Calculated properties

monoclinic Ag₆AsPS₈ (Pm, No. 6); DFT-LDA (remark: doubtful: it includes the strain energy of another functional's geometry); alloy formation enthalpy from the Pmn21 parent compounds Ag₃PS₄ and Ag₃AsS₄ 1.180 meV atom⁻¹
tetragonal Ru₂TaZr (P4/mmm, No. 123); HISS (remark: without LO-TO splitting); ω_max(Γ) 231 1/cm
tetragonal ordered Mg₀.₂Cd₀.₈Se (I4̄, No. 82); DFT (PBEsol); C13 45.08 GPa; C33 62.46 GPa; C44 22.19 GPa; ν_H 0.364; aggregate compressional wave velocity V_P 3.698 km s⁻¹; polycrystalline shear wave velocity 1.711 km s⁻¹
rhombohedral GaIr₃YGd (R3m, No. 160), at p = 8 GPa; r2SCAN+SOC; net spin moment 1.18 μB per atom
TaNb2W2Ru (Cmmm); DFT (PBEsol) (remark: without LO-TO splitting); ω_max(Γ) 237 1/cm
rhombohedral GdKTe₂ (R3̄m, No. 166), +0.8% [0001] uniaxial strain; PET-OMat-S (machine-learned potential) (remark: without LO-TO splitting); ω_max(Γ) 142 1/cm
cubic PdNiCa₂ (Fm3̄m, No. 225), cell parameters taken from Ca₂PtPd; TPSS; computed bandgap energy 0.00 eV
tetragonal In₆P₅As (P4̄m2, No. 115); DFT-LDA (remark: doubtful: it includes the strain energy of another functional's geometry); ΔH_f -0.21 eV per atom
monoclinic ZnAgRbS₂ (C2/c, No. 15), cell parameters taken from RbNaZnS₂; DFT (PBEsol); frequency of the lowest Γ-point optical mode (negative values denote imaginary frequencies) 24.47 1/cm
orthorhombic CuCoWTi (Pmmm, No. 47); hybrid DFT (HSE06); polycrystalline shear wave velocity 2.577 km s⁻¹; θ_D^el 365.3 K
rhombohedral Bi₂SnTe₄ (R3̄m, No. 166); r2SCAN+rVV10; lattice parameter a 4.414 Å; lattice constant c 42.48 Å; calculated density 7.278 g/cm3; average distance from each atom to its closest neighbor 3.099 Å; vs experiment: a = 4.395 Å (trigonal), density = 7.49 g/cm³ (trigonal, calculated from lattice parameters)
tetragonal aluminium arsenate (I4₁md, No. 109); r2SCAN+D3(BJ) (remark: doubtful: it includes the strain energy of another functional's geometry); total-energy difference E − E_I4̄ -55.81 meV atom⁻¹